B3 In1 N4 in Imm2 / r2SCAN+D3(BJ)-ATM (remark: doubtful: the gap is so narrow that the bands may be inverted) / conduction-band effective mass 0.64 m_e
zinc orthovanadate (Zn3V2O8) in Cmce, +2.4% equibiaxial strain in (100) / DFT-PBE (remark: doubtful) / conduction-band effective mass 3.65 m_e
HfTiZr2S8 in C222, +1.5% biaxial strain in the (100) plane / GFN1-xTB (tight binding) (remark: doubtful) / conduction-band effective mass 4.71 m_e
As3 Ga5 In1 P3 in Pm / DFT-PBEsol / conduction-band effective mass 0.06 m_e